First-principles data

BeCdGe2As4 (space group I-4), +2% [001] uniaxial strain, lateral dimensions fixed by GLLB-SC => calculated electronic band gap 0.58 eV
LiVF6 (space group C2/m), uniaxial strain ∥ [001]: +1.2% by r2SCAN+D3(BJ) => volume per atom 12.4 Å³/atom